| formula | case | theory | remark | result |
|---|---|---|---|---|
| gas-phase reaction SnH3(tBu) → SnH2 + isobutane | - | r²SCAN-D4//PBE0-D3(BJ) | not checked against measurements | enthalpy of reaction at 298 K 55.0 kJ/mol |
| abstraction reaction AlH(CH₃)₂ + CH₃ → AlH(CH₂)(CH₃) + CH₄ in the gas phase | - | PBE0-D3(BJ)//ωB97X-D3(BJ) | - | ΔH_rxn at 298 K -27.3 kJ/mol |
| gas-phase formation of Nb(SiH₃)(CH₃)₃Cl and HCl from Nb(CH₃)₃Cl₂ and SiH₄ by silylation | - | PW6B95-D3(BJ)//ωB97X-D3(BJ) | not checked against measurements | ΔH_rxn at 298 K 155.7 kJ/mol |
| the gas-phase reaction Mg(OMe)2 + NH3 → Mg(NH2)(OMe) + MeOH | - | PBE0-D3(BJ) | not checked against measurements | enthalpy of reaction at 298 K 56.7 kJ/mol; reaction entropy change at 298 K, 1 bar 16 J/(mol K) |
| the gas-phase reaction GeCl3(NHEt) → GeCl3(NH2) + C2H4 | - | ωB97M(2)//PBE0-D3(BJ) | not checked against measurements | enthalpy of reaction at 298 K 73.6 kJ/mol |
| oxidative addition reaction PtCl₂(CO)₂ + SiH₂Cl₂ → Pt(SiH₂Cl)Cl₃(CO)₂ in the gas phase | - | PW6B95-D3(BJ)//ωB97X-D3(BJ) | the same calculation in ωB97M-V missed its lab check on transition metals' reaction enthalpies | ΔH_rxn at 298 K 123.2 kJ/mol |
| gas-phase reaction CdMe2 + HF → CdMeF + CH4 | - | r²SCAN-D4//PBE0-D3(BJ) | not checked against measurements | enthalpy of reaction at 298 K -95.1 kJ/mol |
| gas-phase reaction Hf(CH3O)(MeCp)2(CH3) + HOSiH2OSiH2OH → Hf(OSiH2OSiH2OH)(CH3O)(MeCp)2 + CH4 | second reactant: a molecular model of a pair of neighbouring silanols; surface modeled: silica | ωB97M-V//ωB97X-D3(BJ) | not checked against measurements | ΔH_rxn at 298 K -213.7 kJ/mol; Gibbs free energy of reaction at 100 °C and 1 bar -186.1 kJ/mol; Gibbs free energy of reaction at 200 °C and 1 bar -177.7 kJ/mol; Gibbs free energy of reaction at 300 °C and 1 bar -169.0 kJ/mol; Gibbs free energy of reaction at 400 °C and 1 bar -160.0 kJ/mol |